Computed values

Crystal	Space group	Case	Theory	Remark	Result
KLaZr₂O₆	P4/mmm, tetragonal	-	SevenNet-l3i5 (machine-learned potential)	-	compression modulus 154 GPa
TlCrSe₂O₈	C2/m, monoclinic	-	PBE+U	-	maximum local spin moment 2.920 μ_B
GaScInN3	Imm2	-	PBEsol	-	average volume per atom 11.1 Å³ per atom
Heusler LaCu₂In	-	uniaxial ε_[111] = -4.5%, ε_⊥ = 0	PBEsol	-	⟨d_NN⟩ 2.772 Å; shortest In–X distance (X in the first shell) 2.743 Å; distance from In to its farthest first-shell neighbor 2.938 Å
LuAgSe₂	P2₁2₁2₁, orthorhombic	-	HSE06	-	computed direct band gap 2.111 eV
GeSSe	P-3m1	-	PBE+D3(BJ)	-	DOS within ~0.2 eV of E_F 0.204 states/eV per atom
Ag₃In₃SnSb	Pm, monoclinic	under biaxial strain of +1.2% in the (010) plane	r²SCAN	doubtful	DOS within ~0.2 eV of E_F 0.354 states/eV per atom
Janus SnSSe	-	-	PBE+D3(BJ)	-	compression modulus 35 GPa
BaIn₂Si₂	P4mm, tetragonal	-	PW91	-	average volume per atom 32.4 Å³ per atom
In2AlP2As	P3m1	-	GFN1-xTB (tight binding)	-	single-crystal elastic constant C44 20.98 GPa; Poisson's ratio ν_H in the Hill approximation 0.345; empirical Vickers hardness estimate 3.277 GPa; longitudinal acoustic velocity (polycrystalline average) 4.556 km/s; aggregate shear-wave velocity V_S 2.214 km/s; elastic Debye temperature θ_D 254.7 K
ordered NaBr₀.₇₅Cl₀.₂₅	Pm3̄m, cubic	at p = 1.5 GPa	GW (G0W0 from PBEsol)	-	computed direct band gap 7.124 eV
BaSrHf₂O₆	P4/mmm, tetragonal	-	SevenNet-0 (machine-learned potential)	-	average volume per atom 14.5 Å³ per atom